First-principles data

crystal & symmetry & system & method & remark & E_vac − E_VBM [eV] \\
\hline
Bi3SbSeTe5 & Cm & ultrathin sheet, 1-layer slab & rVV10 & doubtful & 5.61 \\
In2GaAs2Sb & Imm2 & (010) surface, 12.9 Å film & DFT (r2SCAN) & - & 4.75 \\